Computed values

The reaction La(OCH3)2* + F* + CH3OH(g) → La(OCH3)3* + HF(g) at a top La atom (originally bonded to 9 F) on (0001)-oriented LaF3 surface (1.33 nm^2 surface supercell) was studied in r²SCAN+rVV10 (remark: not checked against measurements), where its reaction energy of the ligand's uptake equals 0.61 eV.

The reaction Hf* + Htfac(g) → Hf(tfac)* + H* (on O) (tfac = trifluoroacetylacetonate) at a top Hf atom (originally bonded to 5 O) on clean amorphous HfO2 surface (1.19 nm^2 surface supercell) was studied in HSE06-D3(BJ)//r²SCAN+rVV10 (remark: not checked against measurements; one patch of a glass that a learned potential made), where its reaction energy of the ligand's uptake equals -3.29 eV.

Within HSE06-D3(BJ)//r²SCAN+rVV10, the reaction AlCl3(CO)* + CO(g) → AlCl3(CO)2* at a top Al atom (originally bonded to 3 O) on clean α-Al2O3(0001) (1.37 nm^2 surface supercell) (remark: not checked against measurements; a state may be metastable; the last uptake includes an O atom's return to its site) is found to have a reaction energy of the ligand's uptake of -0.02 eV.

The reaction Sc* + F* + HBr(g) → ScBr* + HF(g) at a top Sc atom (originally bonded to 5 F) on ScF3(100) surface at its five-coordinated site (1.62 nm^2 surface supercell) was studied in r²SCAN+rVV10 (remark: not checked against measurements), where its reaction energy of the ligand's uptake equals -0.04 eV.

The reaction HfBr* + F* + SiBr4(g) → HfBr2* + SiFBr3(g) at a top Hf atom (originally bonded to already come out onto the surface, 6.3 Å from its site, and has 6 F) on surface-fluorinated monoclinic HfO2(-111) (F coverage: 18.3 atoms/nm²) (rebuilt surface structure, A_cell = 1.31 nm²) was studied in rev-vdW-DF2//r²SCAN+rVV10 (remark: not checked against measurements; the surface has many rebuilt forms, and lower ones may exist; the surface is metastable, as it has a lower form), where its reaction energy of the ligand's uptake equals -0.19 eV.

Within rev-vdW-DF2//r²SCAN+rVV10, the reaction Mg* + F* + Hhfac(g) → Mg(hfac)* + HF(g) at a top Mg atom (originally bonded to 5 F) on (110)-oriented MgF2 surface (1.58 nm^2 surface supercell) (remark: not checked against measurements) is found to have a reaction energy of the ligand's uptake of -0.41 eV.

The reaction ZnCl2(NMe3)* + NMe3(g) → ZnCl2(NMe3)2* at a top Zn atom (originally bonded to 3 O) on bare (10-10) surface of wurtzite ZnO (1.34 nm^2 surface supercell) was studied in r²SCAN+rVV10 (remark: not checked against measurements; a state may be metastable), where its reaction energy of the ligand's uptake equals -0.61 eV.

Within ωB97M-V//r²SCAN+rVV10, the reaction Mg* + Cl* + iPrOH(g) → Mg(OiPr)* + HCl(g) at a top Mg atom (originally bonded to 5 Cl) on MgCl2(10-14) (1.56 nm² cell) (remark: not checked against measurements) is found to have a reaction energy of the ligand's uptake of 0.28 eV.

Within RPBE//r²SCAN+rVV10, the reaction Zr* + F* + Al(CH3)3(g) → Zr(CH3)* + AlF(CH3)2(g) at a top Zr atom (originally bonded to 6 F) on β-ZrF4(100) (1.54 nm² cell) (remark: not checked against measurements) is found to have a reaction energy of the ligand's uptake of 0.44 eV.

Within ωB97M-V//r²SCAN+rVV10, the reaction In(CO)* + CO(g) → In(CO)2* at a top In atom (originally bonded to 6 F) on InF3(01-12) (1.17 nm² cell) (remark: not checked against measurements; a state may be metastable) is found to have a reaction energy of the ligand's uptake of 1.05 eV.

The reaction Mo(CO)4* + CO(g) → Mo(CO)5* at the added Mo atom (originally bonded to 4 Mo) on Mo(110) with a single adatom (1.75 nm^2 surface supercell) was studied in rev-vdW-DF2//r²SCAN+rVV10 (remark: not checked against measurements; a ligand lies nearer to the terrace than to the adatom; a state may be metastable), where its reaction energy of the ligand's uptake equals -2.20 eV.

Within rev-vdW-DF2//r²SCAN+rVV10, the reaction LaCl3* + PEt3(g) → LaCl3(PEt3)* at a top La atom (originally bonded to 6 O) on bare hexagonal La2O3(0001) (1.20 nm² cell) (remark: not checked against measurements; a state may be metastable) is found to have a reaction energy of the ligand's uptake of -0.50 eV.

Within RPBE//r²SCAN+rVV10, the reaction Li* + F* + Si(CH3)3(OCH3)(g) → Li(OCH3)* + SiF(CH3)3(g) at a top Li atom (originally bonded to 5 F) on (100)-oriented LiF surface (1.18 nm^2 surface supercell) (remark: not checked against measurements) is found to have a reaction energy of the ligand's uptake of 0.65 eV.

Within r²SCAN+rVV10, the reaction Hf* + F* + SiBr4(g) → HfBr* + SiFBr3(g) at a top Hf atom (originally bonded to 6 F) on amorphous HfOF2 (1.39 nm² cell) (remark: not checked against measurements; one site of one small amorphous model) is found to have a reaction energy of the ligand's uptake of -0.27 eV.

The reaction Ga(hfac)2* + F* + Hhfac(g) → Ga(hfac)3* + HF(g) at a top Ga atom (originally bonded to 5 F) on GaF3 in the amorphous phase (1.39 nm^2 surface supercell) was studied in r²SCAN+rVV10 (remark: not checked against measurements; a state may be metastable; crowded by its periodic images; one site of one small amorphous model), where its reaction energy of the ligand's uptake equals 0.54 eV.

Within HSE06-D3(BJ)//r²SCAN+rVV10, the reaction Cr* + HCOOH(g) → Cr(HCOO)* + H* (on O) at a top Cr atom (originally bonded to 5 O) on Cr2O3 (01-12) surface, no adsorbates (1.32 nm^2 surface supercell) (remark: not checked against measurements) is found to have a reaction energy of the ligand's uptake of -2.57 eV.

Within rev-vdW-DF2//r²SCAN+rVV10, the reaction Hf(CH3)* + F* + CH4(g) → Hf(CH3)2* + HF(g) at a top Hf atom (originally bonded to 6 F) on HfF4(100) (1.52 nm² cell) (remark: not checked against measurements) is found to have a reaction energy of the ligand's uptake of 2.55 eV.

Within RPBE//r²SCAN+rVV10, the reaction Ga* + F* + SiCl4(g) → GaCl* + SiFCl3(g) at a top Ga atom (originally bonded to 3 F and 2 O) on (010) surface of fluorinated β-Ga2O3, 11.6 F atoms/nm² (1.37 nm^2 surface supercell) (remark: not checked against measurements; the surface is metastable, as it has a lower form) is found to have a reaction energy of the ligand's uptake of -0.68 eV.

The reaction Hf* + F* + Zn(C2H5)2(g) → Hf(C2H5)* + ZnF(C2H5)(g) at a top Hf atom (originally bonded to 6 F) on amorphous HfF4 (1.39 nm² cell) was studied in r²SCAN+rVV10 (remark: not checked against measurements; one site of one small amorphous model), where its reaction energy of the ligand's uptake equals 1.07 eV.

Within RPBE//r²SCAN+rVV10, the reaction Al(CH3)* + F* + Al(CH3)3(g) → Al(CH3)2* + AlF(CH3)2(g) at a top Al atom (originally bonded to 5 F) on surface site with coordination number 5 on α-AlF3(01-12) (1.92 nm^2 surface supercell) (remark: not checked against measurements; a state may be metastable) is found to have a reaction energy of the ligand's uptake of 0.87 eV.

The reaction AlH* + F* + H2(g) → AlH2* + HF(g) at a top Al atom (originally bonded to 4 F and 2 O) on amorphous AlOF (in a rebuilt form of the surface, 1.39 nm² cell) was studied in HSE06-D3(BJ)//r²SCAN+rVV10 (remark: not checked against measurements; a state may be metastable; one site of one small amorphous model), where its reaction energy of the ligand's uptake equals 1.98 eV.

Within RPBE//r²SCAN+rVV10, the reaction CuCl* + CNCH3(g) → CuCl(CNCH3)* at the added Cu atom (originally bonded to 3 Cu) on Cu(111) with an adatom (1.37 nm² cell) (remark: not checked against measurements) is found to have a reaction energy of the ligand's uptake of -1.03 eV.

Within HSE06-D3(BJ)//r²SCAN+rVV10, the reaction Mn(PMe3)* + PMe3(g) → Mn(PMe3)2* at a top Mn atom (originally bonded to 5 Cl) on (10-14)-oriented MnCl2 surface (1.58 nm^2 surface supercell) (remark: not checked against measurements; a state may be metastable) is found to have a reaction energy of the ligand's uptake of -0.70 eV.

Within rev-vdW-DF2//r²SCAN+rVV10, the reaction Sn(CH3COO)2* + CH3COOH(g) → Sn(CH3COO)3* + H* (on O) at a top Sn atom (originally bonded to 5 O) on adsorbate-free rutile-type SnO2(110) (1.29 nm^2 surface supercell) (remark: not checked against measurements; a state may be metastable; sensitive to the slab's thickness) is found to have a reaction energy of the ligand's uptake of -0.93 eV.

The reaction La(hfac)* + Cl* + Hhfac(g) → La(hfac)2* + HCl(g) at a top La atom (originally bonded to 8 Cl) on (10-10)-oriented LaCl3 surface (1.96 nm^2 surface supercell) was studied in HSE06-D3(BJ)//r²SCAN+rVV10 (remark: not checked against measurements), where its reaction energy of the ligand's uptake equals 0.02 eV.

The reaction Si* + Hhfac(g) → Si(hfac)* + H* (on O) at a top Si atom (originally bonded to 4 O) on a-SiO2 with 1.4 free OH/nm² (1.45 nm^2 surface supercell) was studied in ωB97M-V//r²SCAN+rVV10 (remark: not checked against measurements; a state may be metastable; one patch of a glass that a learned potential made; the site is in a strained three-membered ring; the surface is metastable, as it has a lower form), where its reaction energy of the ligand's uptake equals -1.46 eV.

The reaction Ni(py)* + pyridine(g) → Ni(py)2* (py = pyridine) at a top Ni atom (originally bonded to 5 Cl) on (10-14)-oriented NiCl2 surface (1.44 nm^2 surface supercell) was studied in r²SCAN+rVV10 (remark: not checked against measurements), where its reaction energy of the ligand's uptake equals -0.01 eV.

The reaction Sr* + F* + CH4(g) → Sr(CH3)* + HF(g) at a top Sr atom (originally bonded to 7 F) on (111)-oriented SrF2 surface (1.29 nm^2 surface supercell) was studied in HSE06-D3(BJ)//r²SCAN+rVV10 (remark: not checked against measurements), where its reaction energy of the ligand's uptake equals 3.06 eV.

Within RPBE//r²SCAN+rVV10, the reaction InCl3* + NH3(g) → InCl3(NH3)* at a top In atom (originally bonded to 5 O) on bare bixbyite In2O3(111) (1.78 nm² cell) (remark: not checked against measurements; a state may be metastable; the last uptake includes an O atom's return to its site) is found to have a reaction energy of the ligand's uptake of -1.31 eV.

Within r²SCAN+rVV10, the reaction Ca* + HCOOH(g) → Ca(HCOO)* + H* (on O) at a top Ca atom (originally bonded to 5 O) on bare CaO(100) (1.37 nm² cell) (remark: not checked against measurements) is found to have a reaction energy of the ligand's uptake of -2.32 eV.